{"compound": "tetragonal Fe1 Pd2 Zn1", "space_group": "P4/mmm, no. 123", "method": "r²SCAN", "volume per atom [Å3/atom]": 13.8}
{"compound": "tetragonal Ag1 Ba2 Bi4 Rh3", "space_group": "P-4m2, no. 115", "method": "r²SCAN+rVV10", "volume per atom [Å3/atom]": 25.5}
{"compound": "CaYPuO6", "space_group": "P-31c", "method": "r²SCAN+U", "volume per atom [Å3/atom]": 14.8}
{"compound": "trigonal Ge2 S14 Y6 Zn1", "space_group": "P3, no. 143", "method": "r²SCAN", "volume per atom [Å3/atom]": 21.2}
{"compound": "monoclinic Ba6 I3 Po2 Sb1", "space_group": "C2/m, no. 12", "method": "r²SCAN+rVV10", "volume per atom [Å3/atom]": 43.9}
{"compound": "CuClF", "space_group": "Pmmn", "method": "r²SCAN+U+rVV10", "volume per atom [Å3/atom]": 17.3}
{"compound": "orthorhombic Pt5 Ti1", "space_group": "Cmmm, no. 65", "method": "r²SCAN", "volume per atom [Å3/atom]": 15.2}
{"compound": "tetragonal Hf1 Rh1 Zr1", "space_group": "P4/mmm, no. 123", "method": "r²SCAN", "volume per atom [Å3/atom]": 18.9}
{"compound": "AgGaAl14", "space_group": "Amm2", "method": "r²SCAN", "volume per atom [Å3/atom]": 16.1}
{"compound": "La2ZrTe5", "space_group": "Pnma", "method": "r²SCAN+rVV10", "volume per atom [Å3/atom]": 30.8}
{"compound": "monoclinic K2 S6 Ti1 U2", "space_group": "C2/m, no. 12", "method": "r²SCAN+rVV10", "volume per atom [Å3/atom]": 26.4}
{"compound": "Pd6Ge2Sb", "space_group": "P-62m", "method": "r²SCAN", "volume per atom [Å3/atom]": 15.9}
{"compound": "rhombohedral Cl6 Cs1 K1 Pb2", "space_group": "R3, no. 146", "method": "r²SCAN+rVV10", "volume per atom [Å3/atom]": 33.7}
{"compound": "monoclinic Ce6 Mg2 Pu1", "space_group": "C2/m, no. 12", "method": "r²SCAN", "volume per atom [Å3/atom]": 27.9}
{"compound": "rhombohedral F12 Ge1 Rb6", "space_group": "R-3, no. 148", "method": "r²SCAN", "volume per atom [Å3/atom]": 21.2}
{"compound": "hexagonal Cl4 H2 La1 Y1", "space_group": "P-6m2, no. 187", "method": "r²SCAN+rVV10", "volume per atom [Å3/atom]": 21.1}